First-principles data

* gas-phase SiH(CH3)3···Al(CH3)3 adduct formed prior to ligand exchange to Si(CH3)4 and AlH(CH3)2, spin-zero state: ωB97M-V//ωB97X-D3(BJ) (remark: not checked against measurements) enthalpy at 298 K with respect to the infinitely separated reactants -29.5 kJ mol⁻¹